r2SCAN on r2SCAN+rVV10 geometries run on amorphous SiO2 with a surface OH density of 4.1 nm⁻², Si atom (in a molecule with no bond to the surface; bonded to F and 3 C) of intact adsorbed SiMe3F, areal coverage of 0.69 per square nanometer (remark: one small patch, and a learned potential made the glass; the surface is metastable, as it has a lower form) finished: Bader charge on Si in the ground state = 2.91 e, final-state Bader charge of Si, including the core-hole charge = 2.13 e, change in adsorbate Bader electron population from the ground state to the core-hole state (overestimates electron transfer) = 0.05
r2SCAN on r2SCAN+rVV10 geometries run on adsorbate-free β-Si3N4(10-10), surface Si atom (bonded to 3 N, and to C of the adsorbate; 0.4 Å above the adsorbate-free surface's top heavy atom) beside intact adsorbed GaMe3, areal coverage of 0.76 per square nanometer (remark: partly dissociated, with a bond stretched by over 18%; at best metastable, as a reacted form is lower) finished: Bader charge on Si in the ground state = 3.05 e, final-state Bader charge of Si, including the core-hole charge = 2.85 e
r2SCAN on r2SCAN+rVV10 geometries run on bare bixbyite In2O3(111), Si atom (in Cl3Si; bonded to 3 Cl, and to O of the surface) of reacted SiCl4 (split into Cl3Si (on O) and Cl (on In)), coverage 0.56 per nm² (remark: other products may be lower) finished: Bader charge on Si in the ground state = 2.98 e, final-state Bader charge of Si, including the core-hole charge = 2.63 e, change in adsorbate Bader electron population from the ground state to the core-hole state (overestimates electron transfer) = 0.30
r2SCAN run on a-Al2O3 between two W(110) contacts (6.2 extra O/nm²), added Si atom (bonded to 4 O at 1.60 to 1.66 Å; 3.1 Å into the amorphous Al2O3 from the electrode's outer plane) at Si on Al's site (3.1 Å into the amorphous Al2O3 from the electrode's outer plane) in a stack (remark: one small model of the interface; the stack has a lower, rebuilt form; includes a wider rearrangement of the stack) finished: Bader charge on Si in the ground state = 3.33 e, number of electrons gained by the core-ionized atom in bands within ~1 eV of E_F = 0.02
r2SCAN on r2SCAN+rVV10 geometries run on Cl:Si0.5Ge0.5(100)-(2×1) with both atoms of every dimer singly Cl-terminated, surface Si atom (bonded to 2 Si and Ge, and to O of the adsorbate; 3.5 Å below the adsorbate-free surface's top heavy atom) beside reacted H2O2 (split into 2 × OH (on Si)), areal coverage of 0.82 per square nanometer (remark: one random arrangement of the alloy; other products may be lower) finished: Bader charge on Si in the ground state = 0.71 e, final-state Bader charge of Si, including the core-hole charge = -0.18 e
r2SCAN on r2SCAN+rVV10 geometries run on bare Si(100), with buckled dimers (p(2×2)), surface Si atom (bonded to 3 Si, and to N of the adsorbate; 0.3 Å below the adsorbate-free surface's top heavy atom; one of 2 alike) beside intact adsorbed SiH2(NEt2)2, coverage 0.42 per nm² (remark: partly dissociated, with a bond stretched by over 18%; at best metastable, as a reacted form is lower) finished: Bader charge on Si in the ground state = 0.52 e, final-state Bader charge of Si, including the core-hole charge = -0.45 e, range of initial-state Si 2p3/2 core-level shifts among like atoms (max − min) = 0.05 eV
r2SCAN run on trigonal Al3Ni2 in #164, Si diffusion by exchange with a vacancy, substitutional on the Al site, paired with V_Al finished: q_Bader(Si) at the transition state = 0.44 e, Si magnetic moment at the saddle point = 0 μB, transition-state relaxation volume = -4.0 Å³, shortest Si–Ni separation in the transition-state geometry = 2.13 Å
r2SCAN on r2SCAN+rVV10 geometries run on hydroxylated monoclinic HfO2(-111), with 2.3 terminal OH and 2.3 bridging OH per nm², Si atom (bonded to 2 H and 2 N, and to O of the surface) of intact adsorbed SiH2(NMe2)2, coverage 0.76 per nm² (remark: a bond of the surface opens) finished: Bader charge on Si in the ground state = 2.97 e, final-state Bader charge of Si, including the core-hole charge = 2.59 e, change in adsorbate Bader electron population from the ground state to the core-hole state (overestimates electron transfer) = 0.32
r2SCAN run on 4H-carborundum, O–Ti defect pair (OC–TiSi), 4H host, complex of charge +2 spanning the C site (4 Si atoms 1.88–1.90 Å away) and the Si site (4 C atoms 1.88–1.89 Å away) finished: mean QTAIM charge q(Si) of 2 atoms 3.3 Å from the centre of the defect = 2.74 e, mean QTAIM charge q(C) of 2 atoms 3.6 Å from the centre of the defect = -2.73 e, mean QTAIM charge q(C) of 2 atoms 3.8 Å from the centre of the defect = -2.73 e
r2SCAN run on AuAl2 in Fm-3m, Si migration by the vacancy mechanism, on Al's site, paired with a vacancy of Al finished: Q_Bader(Si), lowest-energy state = 0.47 e, magnetic moment of Si in the lowest-energy state = 0 μB, ΔV_rel (ground state) = -5.7 Å³, d_min(Si-Au) in the lowest-energy configuration = 2.54 Å, d_min(Si-Al) in the lowest-energy configuration = 3.01 Å
r2SCAN on r2SCAN+rVV10 geometries run on bare NiSi(010), in the setting Pnma, whose b is the shortest axis, surface Si atom (bonded to 4 Ni and Si, and to S of the adsorbate; 0.1 Å above the adsorbate-free surface's top heavy atom; one of 2 alike) beside intact adsorbed SF4, coverage 0.89 per nm² (remark: the thin slab distorts; the surface is metastable, as it has a lower form; at best metastable, as a reacted form is lower) finished: Bader charge on Si in the ground state = 0.51 e, final-state Bader charge of Si, including the core-hole charge = -0.32 e, range of initial-state Si 2p3/2 core-level shifts among like atoms (max − min) = 0.05 eV
r2SCAN run on c-boron nitride, Si–vacancy defect pair (SiB–VB), charge -2, atom: Si with 4 N at 1.61 to 1.74 Å, part of the defect finished: ground-state Bader charge of Si = 3.07 e